DFT results

Calculations on the reaction CCCC* → 2 C2* on Al/Sc-terminated Al3Sc(111) with r²SCAN+rVV10//rev-vdW-DF2 (remark: the same calculation in rev-vdW-DF2 missed its lab check) yield an energy barrier for the surface reaction from the adsorbed initial state of 0.70 eV. With RPBE//rev-vdW-DF2, we obtain for CH3C(CH2)OH* -> CH3C(CH)OH* + H* on RhSi(011) with the MnP structure, Si-terminated, in the b < a < c setting an energy barrier for the surface reaction from the adsorbed initial state of 0.59 eV and an apparent activation barrier, referenced to the gas-phase reactant of 0.33 eV. Calculations on the reaction MoF4* → MoF3* + F* on Si-terminated tetragonal MoSi2(112) with rev-vdW-DF2 (remark: this method missed its lab check; the saddle is mainly another motion than the bond's breaking) yield an energy barrier for the surface reaction from the adsorbed initial state of 0.09 eV. Calculations on the reaction MoCl* → Mo* + Cl* on Mo/N-terminated β-Mo2N(001) with optB88-vdW//rev-vdW-DF2 (remark: the same calculation in rev-vdW-DF2 missed its lab check) yield an energy barrier for the surface reaction from the adsorbed initial state of 0.52 eV. Calculations on the elementary step CH2C(O)CHC(C)O* + * → CH2C(O)CHCC* + O* on Ru(10-11) with optB88-vdW//rev-vdW-DF2 (remark: the same calculation in rev-vdW-DF2 missed its lab check) yield an energy barrier for the surface reaction from the adsorbed initial state of 0.93 eV. With r²SCAN+rVV10//rev-vdW-DF2, we obtain for the reaction Rh(acac)3* → Rh(acac)2* + acac* on Rh(111) precovered with 5.1 H per nm² (1.57 nm² cell, acac: acetylacetonate) (remark: the same calculation in rev-vdW-DF2 missed its lab check on clean surfaces' barriers; the energy of spin polarization is rev-vdW-DF2's; DFT didn't follow the whole path; the slab's lower magnetic state isn't used) an energy barrier for the surface reaction from the adsorbed initial state of 1.18 eV. Calculations on the dissociation step N2(a) → 2 N(a) over Ir(111) with an adlayer of 7.8 NH per nm² (1.03 nm² cell) with rev-vdW-DF2 (remark: this method missed its lab check on clean surfaces' barriers; the layer rearranges into a higher form than its reference, and a lower one may exist) yield an energy barrier for the surface reaction from the adsorbed initial state of 3.51 eV, a reverse activation energy relative to the separately adsorbed products of 1.88 eV, an apparent activation barrier, referenced to the gas-phase reactant of 3.07 eV and a change in transition-state energy from the clean surface, with both energies relative to the gas of 1.25 eV. With rev-vdW-DF2, we obtain for MoCl4* dissociation to MoCl3* + Cl* on O/Mo(110) with 10.7 O atoms/nm² (1.12 nm² cell) (remark: this method missed its lab check on clean surfaces' barriers; it may split as it lands; a ligand has nearly left the adsorbed molecule; the layer has a lower arrangement that the search missed) an energy barrier for the surface reaction from the adsorbed initial state of 0.05 eV. With RPBE//rev-vdW-DF2, we obtain for the dissociation of adsorbed CH2NH2 into adsorbed CH2 and NH2 on Si-terminated C49 TiSi2(021) (lattice parameters a < c < b) an energy barrier for the surface reaction from the adsorbed initial state of 1.60 eV. With rev-vdW-DF2, we obtain for the reaction EtCpH* → (EtCp)* + H* on Ru/Si-terminated CsCl-type RuSi(110) (EtCpH: 1-ethylcyclopentadiene) (remark: this method missed its lab check) an energy barrier for the surface reaction from the adsorbed initial state of 0.88 eV and an apparent activation barrier, referenced to the gas-phase reactant of -0.57 eV. Calculations on the elementary step BH2Cl* + * → BHCl* + H* on W(110) with r²SCAN+rVV10//rev-vdW-DF2 (remark: the same calculation in rev-vdW-DF2 missed its lab check) yield an energy barrier for the surface reaction from the adsorbed initial state of 0.46 eV and an apparent activation barrier, referenced to the gas-phase reactant of -2.75 eV. Calculations on (CH3)3CNH2* → (CH3)3CNH* + H* on the N-terminated ε-TaN(10-11) surface with rev-vdW-DF2 (remark: this method missed its lab check) yield an energy barrier for the surface reaction from the adsorbed initial state of 0.82 eV and an apparent activation barrier, referenced to the gas-phase reactant of -1.14 eV. Calculations on CH2C(CH2)NC(CH2)N* → CH2C(CH2)N* + CH2CN* on Ni-terminated δ-Ni2Si(100) (lattice parameters b < a < c) with r²SCAN+rVV10//rev-vdW-DF2 (remark: the same calculation in rev-vdW-DF2 missed its lab check) yield an energy barrier for the surface reaction from the adsorbed initial state of 1.03 eV. Calculations on the reaction CH2* → CH* + H* on Si-terminated Mo5Si3(110) with RPBE//rev-vdW-DF2 yield an energy barrier for the surface reaction from the adsorbed initial state of 0.67 eV. Calculations on the reaction Ni(Me-amd)* → Ni* + Me-amd* on Ni/Si-terminated NiSi(111) (Me-amd: N,N'-dimethylacetamidinate) with rev-vdW-DF2 (remark: this method missed its lab check) yield an energy barrier for the surface reaction from the adsorbed initial state of 0.63 eV. Calculations on SiCl* + * → Cl* + Si* on Cu(111), with * a surface site with optB88-vdW//rev-vdW-DF2 (remark: the same calculation in rev-vdW-DF2 missed its lab check) yield an energy barrier for the surface reaction from the adsorbed initial state of 0.58 eV. With RPBE//rev-vdW-DF2, we obtain for the reaction Ta((CH3)3CN)(N(CH3)2)2* → Ta(N(CH3)2)2* + (CH3)3CN* on Al-terminated Al3Ta(110) (remark: the saddle has no imaginary mode on a rigid slab) an energy barrier for the surface reaction from the adsorbed initial state of 1.49 eV. With optB88-vdW//rev-vdW-DF2, we obtain for the reaction CNH* → NH* + C* on Hf/N-terminated HfN(100) (remark: the same calculation in rev-vdW-DF2 missed its lab check; the program warned about an electronic state; the barrier may be too low, as DFT didn't follow the whole path) an energy barrier for the surface reaction from the adsorbed initial state of 1.32 eV. Calculations on the elementary step Ti(CH3)* → Ti(CH2)* + H* on the Al-terminated (110) surface of γ-TiAl with RPBE//rev-vdW-DF2 (remark: may include the slab's own magnetism; the barrier may be too low, as DFT didn't follow the whole path) yield an energy barrier for the surface reaction from the adsorbed initial state of 0.86 eV. With rev-vdW-DF2, we obtain for SiH2Cl2_ad → SiHCl2_ad + H_ad on IrSi (011) (Si-terminated, axes b < a < c) (remark: this method missed its lab check) an energy barrier for the surface reaction from the adsorbed initial state of 0.04 eV and an apparent activation barrier, referenced to the gas-phase reactant of -0.41 eV. With RPBE//rev-vdW-DF2, we obtain for the reaction Ti(N(CH3)2)2(NH2)Cl2* → Ti(N(CH3)2)2(NH2)Cl* + Cl* on N/Ti-terminated TiN(100) an energy barrier for the surface reaction from the adsorbed initial state of 0.48 eV.